Tricarbonyl(trimethylenemethane)ruthenium adsorbed on a full inhibitor layer of butanethiol (bound by BuSH → C4H9S* + H*; 0.8 per nm²) on bare amorphous HfO2 (1.19 nm² cell) was studied in transition-state theory on rev-vdW-DF2//r²SCAN+rVV10 (remark: not checked against measurements; one patch of a glass that a learned potential made; with estimated vibrations), where its Arrhenius E_des for intact molecular desorption at 250 °C equals 0.88 eV, its common logarithm of k_des in s⁻¹ for the molecularly adsorbed species leaving intact at 150 °C equals 6.6, its common logarithm of k_des in s⁻¹ for the molecularly adsorbed species leaving intact at 250 °C equals 8.6 and its common logarithm of k_des in s⁻¹ for the molecularly adsorbed species leaving intact at 350 °C equals 9.9.
Within transition-state theory on rev-vdW-DF2//r²SCAN+rVV10, tetrakis(dimethylamido)hafnium adsorbed on bare RuO2(110) (1.18 nm² cell) (remark: this method missed its lab check on desorption; its electronic state is in doubt; r2SCAN+rVV10's magnetism here may be an artefact) is found to have an Arrhenius E_des for intact molecular desorption at 250 °C of 3.92 eV, a common logarithm of k_des in s⁻¹ for the molecularly adsorbed species leaving intact at 150 °C of -22.5, a common logarithm of k_des in s⁻¹ for the molecularly adsorbed species leaving intact at 250 °C of -13.5, a common logarithm of k_des in s⁻¹ for the molecularly adsorbed species leaving intact at 350 °C of -7.5 and a common logarithm of k_des in s⁻¹ for the molecularly adsorbed species leaving intact at 450 °C of -3.1.
Within transition-state theory on r²SCAN+rVV10, MoO2Br2 adsorbed on bare cubic-phase TaN(100) with a distortion (in-plane cell area 1.54 nm²) (remark: not checked against measurements; the ideal slab's distortion is peculiar to this cell) is found to have an Arrhenius E_des for intact molecular desorption at 250 °C of 6.65 eV, a log₁₀ of the Arrhenius prefactor for desorption of the intact molecule, in s⁻¹, at 250 °C of 19.5, a common logarithm of k_des in s⁻¹ for the molecularly adsorbed species leaving intact at 150 °C of -59.8, a common logarithm of k_des in s⁻¹ for the molecularly adsorbed species leaving intact at 250 °C of -44.6, a common logarithm of k_des in s⁻¹ for the molecularly adsorbed species leaving intact at 350 °C of -34.3 and a common logarithm of k_des in s⁻¹ for the molecularly adsorbed species leaving intact at 450 °C of -26.9.
RuO4 adsorbed on a full inhibitor layer of butyltrihydroxysilane (bound by Si(nBu)(OH)3 → SiC4H11O3* + ½ H2; 5.1 per nm²) on Ru(0001) (clean surface) (in-plane cell area 1.57 nm²) was studied in transition-state theory on r²SCAN+rVV10 (remark: not checked against measurements; the adsorbed precursor is ionized, so this holds only at about one per cell; with estimated vibrations), where its Arrhenius E_des for intact molecular desorption at 250 °C equals 0.88 eV, its log₁₀ of the Arrhenius prefactor for desorption of the intact molecule, in s⁻¹, at 250 °C equals 15.4, its common logarithm of k_des in s⁻¹ for the molecularly adsorbed species leaving intact at 150 °C equals 4.8, its common logarithm of k_des in s⁻¹ for the molecularly adsorbed species leaving intact at 250 °C equals 6.9 and its common logarithm of k_des in s⁻¹ for the molecularly adsorbed species leaving intact at 350 °C equals 8.2.
Within transition-state theory on r²SCAN+rVV10, MoCl5 adsorbed on a full inhibitor layer of phenol (bound by phenol + OH* → C6H5O* + H2O; 4.1 per nm²), less one molecule per cell, on amorphous SiO2 surface with an OH density of 4.1 nm⁻² (in-plane cell area 1.45 nm²) (remark: not checked against measurements; one patch of a glass that a learned potential made; the slab has a lower form; with estimated vibrations) is found to have an Arrhenius E_des for intact molecular desorption at 400 °C of 0.59 eV, a log₁₀ of the Arrhenius prefactor for desorption of the intact molecule, in s⁻¹, at 400 °C of 16.5, a common logarithm of k_des in s⁻¹ for the molecularly adsorbed species leaving intact at 250 °C of 10.9, a common logarithm of k_des in s⁻¹ for the molecularly adsorbed species leaving intact at 400 °C of 12.2 and a common logarithm of k_des in s⁻¹ for the molecularly adsorbed species leaving intact at 550 °C of 12.9.
Within transition-state theory on r²SCAN+rVV10, (dimethylamino)dimethyl(3,3,3-trifluoropropyl)silane adsorbed on bare (100) face of TiN (in-plane cell area 1.16 nm²) (remark: not checked against measurements) is found to have an Arrhenius E_des for intact molecular desorption at 250 °C of 1.32 eV, a log₁₀ of the Arrhenius prefactor for desorption of the intact molecule, in s⁻¹, at 250 °C of 20.2, a common logarithm of k_des in s⁻¹ for the molecularly adsorbed species leaving intact at 150 °C of 4.5, a common logarithm of k_des in s⁻¹ for the molecularly adsorbed species leaving intact at 250 °C of 7.6, a common logarithm of k_des in s⁻¹ for the molecularly adsorbed species leaving intact at 350 °C of 9.6 and a common logarithm of k_des in s⁻¹ for the molecularly adsorbed species leaving intact at 450 °C of 11.0.
Pentakis(dimethylamido)tantalum adsorbed on a full inhibitor layer of aniline (bound by aniline → C6H6N* + ½ H2; 2.7 per nm²) on W(110) (clean surface) (in-plane cell area 1.48 nm²) was studied in transition-state theory on r²SCAN+rVV10 (remark: not checked against measurements; with estimated vibrations), where its Arrhenius E_des for intact molecular desorption at 250 °C equals 0.91 eV, its log₁₀ of the Arrhenius prefactor for desorption of the intact molecule, in s⁻¹, at 250 °C equals 19.6, its common logarithm of k_des in s⁻¹ for the molecularly adsorbed species leaving intact at 150 °C equals 8.7, its common logarithm of k_des in s⁻¹ for the molecularly adsorbed species leaving intact at 250 °C equals 10.8 and its common logarithm of k_des in s⁻¹ for the molecularly adsorbed species leaving intact at 350 °C equals 12.2.
MoO2Cl2 adsorbed on a full inhibitor layer of ethanol (bound by EtOH + OH* → C2H5O* + H2O; 3.4 per nm²) on amorphous MoO3 slab with a surface OH density of 4.1 per nm², modeling the native oxide on molybdenum (in-plane cell area 1.46 nm²) was studied in transition-state theory on HSE06-D3(BJ)//r²SCAN+rVV10 (remark: not checked against measurements; one patch of a glass that a learned potential made; with estimated vibrations), where its Arrhenius E_des for intact molecular desorption at 400 °C equals 0.81 eV, its common logarithm of k_des in s⁻¹ for the molecularly adsorbed species leaving intact at 250 °C equals 10.3, its common logarithm of k_des in s⁻¹ for the molecularly adsorbed species leaving intact at 400 °C equals 12.1 and its common logarithm of k_des in s⁻¹ for the molecularly adsorbed species leaving intact at 550 °C equals 13.1.
Within transition-state theory on optB88-vdW//r²SCAN+rVV10, tricarbonyl(trimethylenemethane)ruthenium adsorbed on Ta(110) (clean surface) (in-plane cell area 1.23 nm²) (remark: not checked against measurements; the adsorbed molecule has a nearly broken bond) is found to have an Arrhenius E_des for intact molecular desorption at 250 °C of 6.87 eV, a common logarithm of k_des in s⁻¹ for the molecularly adsorbed species leaving intact at 150 °C of -61.6, a common logarithm of k_des in s⁻¹ for the molecularly adsorbed species leaving intact at 250 °C of -45.9, a common logarithm of k_des in s⁻¹ for the molecularly adsorbed species leaving intact at 350 °C of -35.3 and a common logarithm of k_des in s⁻¹ for the molecularly adsorbed species leaving intact at 450 °C of -27.7.
Tetrakis(dimethylamido)hafnium adsorbed on a full inhibitor layer of aniline (bound by aniline → C6H6N* + ½ H2; 3.0 per nm²) on Rh(111) (clean surface) (in-plane cell area 0.99 nm²) was studied in transition-state theory on rev-vdW-DF2//r²SCAN+rVV10 (remark: not checked against measurements; its electronic state is in doubt; r2SCAN+rVV10's magnetism here may be an artefact; with estimated vibrations), where its Arrhenius E_des for intact molecular desorption at 250 °C equals 0.84 eV, its common logarithm of k_des in s⁻¹ for the molecularly adsorbed species leaving intact at 150 °C equals 9.1, its common logarithm of k_des in s⁻¹ for the molecularly adsorbed species leaving intact at 250 °C equals 11.0 and its common logarithm of k_des in s⁻¹ for the molecularly adsorbed species leaving intact at 350 °C equals 12.3.
Within transition-state theory on r²SCAN+rVV10, MoCl5 adsorbed on bare β-Mo2N(001) (1.44 nm² cell) (remark: not checked against measurements; r2SCAN+rVV10's magnetism here may be an artefact; the slab has a lower form) is found to have an Arrhenius E_des for intact molecular desorption at 250 °C of 7.13 eV, a log₁₀ of the Arrhenius prefactor for desorption of the intact molecule, in s⁻¹, at 250 °C of 19.3, a common logarithm of k_des in s⁻¹ for the molecularly adsorbed species leaving intact at 150 °C of -65.6, a common logarithm of k_des in s⁻¹ for the molecularly adsorbed species leaving intact at 250 °C of -49.4, a common logarithm of k_des in s⁻¹ for the molecularly adsorbed species leaving intact at 350 °C of -38.3 and a common logarithm of k_des in s⁻¹ for the molecularly adsorbed species leaving intact at 450 °C of -30.4.
Tetrakis(dimethylamido)hafnium adsorbed on a full inhibitor layer of aniline (bound by aniline → aniline*; 0.9 per nm²) on amorphous Al2O3 bearing 7.2 fluorine atoms per square nanometer (in-plane cell area 1.11 nm²) was studied in transition-state theory on optB88-vdW//r²SCAN+rVV10 (remark: not checked against measurements; one patch of a glass that a learned potential made; the slab has a lower form; with estimated vibrations), where its Arrhenius E_des for intact molecular desorption at 250 °C equals 1.69 eV, its common logarithm of k_des in s⁻¹ for the molecularly adsorbed species leaving intact at 150 °C equals 1.6, its common logarithm of k_des in s⁻¹ for the molecularly adsorbed species leaving intact at 250 °C equals 5.4 and its common logarithm of k_des in s⁻¹ for the molecularly adsorbed species leaving intact at 350 °C equals 8.0.
Within transition-state theory on rev-vdW-DF2//r²SCAN+rVV10, (2,4-dimethylpentadienyl)(ethylcyclopentadienyl)ruthenium adsorbed on Mo(110) (clean surface) (in-plane cell area 1.12 nm²) (remark: this method missed its lab check on desorption; crowded by its periodic images; the adsorbed molecule has a nearly broken bond) is found to have an Arrhenius E_des for intact molecular desorption at 250 °C of 3.67 eV, a common logarithm of k_des in s⁻¹ for the molecularly adsorbed species leaving intact at 150 °C of -24.9, a common logarithm of k_des in s⁻¹ for the molecularly adsorbed species leaving intact at 250 °C of -16.5, a common logarithm of k_des in s⁻¹ for the molecularly adsorbed species leaving intact at 350 °C of -10.9 and a common logarithm of k_des in s⁻¹ for the molecularly adsorbed species leaving intact at 450 °C of -6.8.
HfCl4 adsorbed on a full inhibitor layer of isopropanol (bound by iPrOH → C3H7O* + ½ H2; 3.4 per nm²), less one molecule per cell, on Cu(111) (clean surface) (in-plane cell area 1.48 nm²) was studied in transition-state theory on r²SCAN+rVV10 (remark: not checked against measurements; with estimated vibrations), where its Arrhenius E_des for intact molecular desorption at 250 °C equals 1.02 eV, its log₁₀ of the Arrhenius prefactor for desorption of the intact molecule, in s⁻¹, at 250 °C equals 16.8, its common logarithm of k_des in s⁻¹ for the molecularly adsorbed species leaving intact at 150 °C equals 4.6, its common logarithm of k_des in s⁻¹ for the molecularly adsorbed species leaving intact at 250 °C equals 7.0 and its common logarithm of k_des in s⁻¹ for the molecularly adsorbed species leaving intact at 350 °C equals 8.6.